DFT results

Calculations on AgCu₂AsTe₃S in No. 8 with MACE-MPA-0 (machine-learned potential) yield a lowest optical-branch frequency at the BZ center (negative for an imaginary mode) of 37.66 1/cm.

With DFT (PBEsol), we obtain for Zn₃HgSe₄ in No. 25 a lowest optical-branch frequency at the BZ center (negative for an imaginary mode) of 30.49 1/cm.

Calculations on FrLiHgSe₂ in No. 119 with DFT (PBEsol) yield a lowest optical-branch frequency at the BZ center (negative for an imaginary mode) of 39.97 1/cm, a strong-absorption edge at α = 10 × 10⁴ cm⁻¹ of 2.041 eV, a reflectance at 589 nm of 28.93 %, an index of refraction n for 589 nm light of 3.214, an absorption index k at 589 nm of 0.576 and an index of refraction n for 193 nm light of 1.551.

Calculations on TaNi₃Ge₂ in No. 194 with PET-OMat-S (machine-learned potential) yield a lowest optical-branch frequency at the BZ center (negative for an imaginary mode) of 45.07 1/cm.

With PET-OMat-S (machine-learned potential), we obtain for Ta2HfSiC4 in P3m1 a lowest optical-branch frequency at the BZ center (negative for an imaginary mode) of 61.42 1/cm.

Calculations on PbMg₃SeTe₃ in No. 25 with PET-OMat-S+D3(BJ) (machine-learned potential) yield a lowest optical-branch frequency at the BZ center (negative for an imaginary mode) of 23.66 1/cm.

With DFT (PBEsol), we obtain for YZn2SbO6 in R3 a lowest optical-branch frequency at the BZ center (negative for an imaginary mode) of 89.93 1/cm, an average high-frequency dielectric constant of 4.445, a zero-frequency electronic refractive index (directional average) of 2.108 and a birefringence (ne − no) of -0.036.

With DFT (PBEsol), we obtain for Al₆VCrMn₈ in No. 139 (remark: doubtful) a lowest optical-branch frequency at the BZ center (negative for an imaginary mode) of 108.6 1/cm.

Calculations on CaAg₆Pb₂ in No. 123 with MACE-MPA-0 (machine-learned potential) yield a lowest optical-branch frequency at the BZ center (negative for an imaginary mode) of 42.12 1/cm.

Calculations on Na₂Mo₂O₇ in No. 2 with PBE0-1/3 yield a lowest optical-branch frequency at the BZ center (negative for an imaginary mode) of 39.59 1/cm.

With PET-MAD-S 1.6 (machine-learned potential), we obtain for Hg2PoTe in P4/mmm a lowest optical-branch frequency at the BZ center (negative for an imaginary mode) of 26.62 1/cm.

With r2SCAN meta-GGA, we obtain for Au₂ZnSiSe₂Te₂ in No. 5 a lowest optical-branch frequency at the BZ center (negative for an imaginary mode) of 29.07 1/cm.